When the dissociation of adsorbed CH3CH2I into adsorbed CH2CH2I and H on CO-precovered Ru(0001) (9.8 CO per nm²) (1.02 nm² cell) is calculated with harmonic transition-state theory on optB88-vdW//rev-vdW-DF2 (remark: the same calculation in rev-vdW-DF2 missed its lab check on clean surfaces' barriers; only an estimate, as no saddle converged; further bonds break past the saddle), the lg(k_fwd/s⁻¹) at 200 °C is -0.5, the lg(k_fwd/s⁻¹) at 300 °C is 1.7 and the lg(k_fwd/s⁻¹) at 400 °C is 3.2.

When the dissociation of adsorbed IrH(PF3)4 into adsorbed Ir(PF3)4 and H on NH-precovered Ir(111) (5.6 NH per nm²) (1.61 nm² cell) is calculated with harmonic transition-state theory on RPBE//rev-vdW-DF2 (remark: the layer has a lower arrangement that the search missed; the search may have missed a lower arrangement of the layer; may be too fast, as any rise to the separated fragments isn't counted; the reactant is unbound in this method, so this means little), the lg(k_fwd/s⁻¹) at 200 °C is 4.9, the lg(k_fwd/s⁻¹) at 300 °C is 6.3 and the lg(k_fwd/s⁻¹) at 400 °C is 7.3.

When the reaction CH3OH* → CH3O* + H* on Rh(211) precovered with 9.4 CO per nm² (1.07 nm² cell) is calculated with harmonic transition-state theory on RPBE//rev-vdW-DF2 (remark: the layer rearranges into a higher form than its reference, and a lower one may exist; the reactant is unbound in this method, so this means little), the lg(k_fwd/s⁻¹) at 200 °C is 3.4, the lg(k_fwd/s⁻¹) at 300 °C is 4.9 and the lg(k_fwd/s⁻¹) at 400 °C is 6.0.

When the reaction AlCpCl* → Al(Cp)* + Cl* on Al/Cu-terminated θ-CuAl2(101) is calculated with harmonic transition-state theory on RPBE//rev-vdW-DF2, the lg(k_fwd/s⁻¹) at 200 °C is 12.6, the lg(k_fwd/s⁻¹) at 300 °C is 12.6, the lg(k_fwd/s⁻¹) at 400 °C is 12.5 and the log10 of the backward rate constant in site⁻¹ s⁻¹ at 300 °C and unit coverages is 10.8.